DFT results

PBEsol+D3(BJ) run on AgAl5 in No. 59, under 1.5 GPa pressure finished: electronic DOS in a window of about ±0.4 eV centered on the Fermi energy = 0.396 states/eV per atom
DFT (PBE) run on YGaP2 in P-4m2 finished: cell volume per atom = 26.0 Å³ per atom
DFT (PBEsol) run on SrAl2HfO6 in P4/mmm finished: directionally averaged hole effective mass (harmonic mean) = 0.814 m0
PBE+U run on NaGd4MnO8 in No. 65 finished: cell volume per atom = 13.1 Å³ per atom
PBE+U run on CaGd2OS3 in No. 62 finished: length of lattice vector a = 12.87 Å, b lattice parameter = 3.860 Å, lattice constant c = 12.09 Å
DFT (r2SCAN) run on YScSi2O7 in No. 5, (001) biaxial strain, ε = +3.6% (remark: doubtful: two programs disagree under PBEsol) finished: directionally averaged hole effective mass (harmonic mean) = 2.127 m0
GFN1-xTB (tight binding) run on HfTi2V2N5 in No. 166, +1.6% axial strain along [0001] at fixed cross-section (remark: doubtful: it relaxed to a cell whose proportions differ from the given one's by over 8%) finished: total energy per atom referenced to zero strain = 3.158 meV atom⁻¹, σ (uniaxial, tension positive) = 5.206 GPa
DFT (PBEsol) run on zinc-blende GaSb in F-43m, -1% biaxial strain in the (001) plane finished: total energy per atom referenced to zero strain = 1.745 meV atom⁻¹, average in-plane stress (tensile positive) = -0.891 GPa